Calculated properties

Compound; Symmetry; Theory; Result
hexagonal Mn6HfGe6; P6/mmm, No. 191; r2SCAN; "log moment slope with log volume 1.09; hydrostatic bulk modulus 146 GPa"
rhombohedral VTi3GaSe8; R3m, No. 160; HSE06; calculated least direct gap 0.78 eV